At the PBEsol+DMFT level, MnFe$_4$Co (11$\bar{2}$0) (space group P3m1) (3.6 Å film) shows a maximum equal-time d-shell moment of 2.502 Bohr magnetons.